Calculated properties

crystal	symmetry	case	observed	functional	remark	result
Ba2Zr2Co3O8	I4/mmm	-	-	PBEsol	-	D_calc 6.307 g cm⁻³; mean distance to the closest neighbouring atom 2.086 Å; a-axis length 3.794 Å; unit-cell edge length c 27.87 Å; average of the 4 shortest interatomic distances from the Co site 1.908 Å
V2SiN2S2	P-6m2	-2.4% isotropic strain within the (0001) plane	-	PBEsol	-	volume per atom 10.9 Å3/atom
B2NSb	Amm2	-	-	r2SCAN+D3(BJ)	doubtful: it includes the strain energy of another functional's geometry	formation energy from the elements 0.58 eV atom⁻¹
FePdNiPt	P4/mmm	+1.2% isotropic strain within the (001) plane	-	MACE-MPA-0 (machine-learned potential)	-	strain energy per atom 2.841 meV per atom; mean in-plane stress (negative in compression) 2.675 GPa
Ga3InN4	I4/mmm	-	-	MACE-MPA-0 (machine-learned potential)	-	volume per atom 10.6 Å3/atom
RbLaAsCl	R3m	(0001) in-plane biaxial strain of +1%, no out-of-plane cell relaxation	-	PBEsol	-	mean distance to the closest neighbouring atom 3.103 Å; shortest As–X distance (X in the first shell) 2.902 Å; maximum first-shell As–neighbour separation r_max 2.902 Å
TlSe-type InGaSe2	-	+1.5% isotropic strain within the (110) plane	-	PBEsol	-	strain energy per atom 2.269 meV per atom; mean in-plane stress (negative in compression) 1.024 GPa
W6Mo	Fmmm	-1% isotropic strain within the (010) plane	-	EAM (force field)	-	strain energy per atom 5.666 meV per atom; mean in-plane stress (negative in compression) -5.830 GPa
ZrCoGe2Si2	C2	-	-	PBE	doubtful: it includes the strain energy of another functional's geometry	formation energy from the elements -0.08 eV atom⁻¹
Sr2CdFeO4	I4/mmm	-	-	PBEsol	-	max. atomic spin moment m_s 2.571 μ_B
NbRhCoAg	Pmmm	+2% biaxial strain in the (001) plane	-	PBEsol	-	calculated band gap 0.00 eV
bismuth-IV	Cmce	-	-	PBEsol	-	density of electronic states g(E) within roughly 0.2 eV on either side of the Fermi level 0.551 states/eV per atom
TiNbMo2	Imm2	+1.6% strain applied along the [100] axis	-	PBE	-	density of electronic states g(E) within roughly 0.2 eV on either side of the Fermi level 0.875 states/eV per atom; average band velocity magnitude at E_F 4.097 10⁵ m/s; strain energy per atom 3.082 meV per atom; uniaxial stress (+ tensile, − compressive) 3.529 GPa
tetragonal NaNbO3	P4/mbm	-	-	PBEsol	doubtful	electron effective mass 0.39 m₀
GeTaCSn	Pmm2	-	-	LAK	-	density of electronic states g(E) within roughly 0.2 eV on either side of the Fermi level 0.506 states/eV per atom; average band velocity magnitude at E_F 5.144 10⁵ m/s
tetragonal tungsten trioxide	P4/nmm	-	-	LAK	doubtful: it includes the strain energy of another functional's geometry	energy per atom referenced to the P21/c structure 5.99 meV per atom
zincblende gallium nitride	-	(001) in-plane biaxial strain of +2.4%, no out-of-plane cell relaxation	unstrained GaN (zinc blende, F-43m): electronic permittivity 5.35 (single crystal, 300 K)	r2SCAN	-	average high-frequency dielectric constant 5.759
YCo2Si2	I4/mmm	-	-	RPBE	-	density of electronic states g(E) within roughly 0.2 eV on either side of the Fermi level 0.548 states/eV per atom
Hf2ZrNbN4	Cmmm	-4.5% [001] uniaxial strain, lateral dimensions fixed	-	PBE	-	density of electronic states g(E) within roughly 0.2 eV on either side of the Fermi level 0.339 states/eV per atom
KAuS	Cmcm	-1.6% strain applied along the [001] axis	-	AM05	-	calculated band gap 2.06 eV
GeTi2O6	C222	-	-	SevenNet-0 (machine-learned potential)	-	formation energy from the elements -2.59 eV atom⁻¹
Sn3Si4C5Ge2	Cm	-2.4% biaxial strain in the (001) plane	-	SevenNet-0 (machine-learned potential)	-	volume per atom 15.4 Å3/atom
Sn3GeSe4	I4/mmm	-	-	LDA	doubtful: the cells may differ in a second way, such as a distortion that only some of them made, so their differences needn't come from the stated change	energy per atom referenced to the P4/mmm atomic arrangement -1.168 meV per atom
Co2CuAl	P4/mmm	-	-	PET-OMat-S (machine-learned potential)	-	Voigt–Reuss–Hill shear modulus 73.36 GPa; VRH Young's modulus 191.8 GPa; Poisson's ratio (Hill) 0.307
BaAl2	Fd-3m	-	-	PBEsol	-	minimum optical phonon frequency ω_min at the Γ point (imaginary modes negative) 96.28 cm-1
SnSeS	P1	-	-	LDA	-	electron effective mass 0.28 m₀
PbSn4Te5	I4/mmm	-	-	PBEsol	-	volume per atom 31.6 Å3/atom
Sr2HfZrO6	P4/mmm	at 20 GPa	-	HSE06@PBE	-	calculated E_g (direct) 5.647 eV
Zr2SiGe	Pmn2_1	(001) in-plane biaxial strain of -3%, no out-of-plane cell relaxation	-	PBEsol	-	density of electronic states g(E) within roughly 0.2 eV on either side of the Fermi level 0.258 states/eV per atom; strain energy per atom 37.64 meV per atom; mean in-plane stress (negative in compression) -12.14 GPa
LuSiGeNbO8	I-4m2	-	-	LDA	-	Voigt–Reuss–Hill shear modulus 96.43 GPa; VRH Young's modulus 253.0 GPa; second-order elastic constant C11 406.1 GPa; second-order elastic constant C12 81.80 GPa; second-order elastic constant C13 149.4 GPa; second-order elastic constant C33 463.3 GPa
ZB gallium arsenide	-	-	band gap 1.42 eV (sphalerite, 298 K)	HSEsol	-	calculated band gap 1.36 eV
niobium-tin	Pm-3m	+3.6% [001]/[110] shear strain	-	PBEsol	-	density of electronic states g(E) within roughly 0.2 eV on either side of the Fermi level 0.988 states/eV per atom; strain energy per atom 6.414 meV per atom; stress in shear 3.125 GPa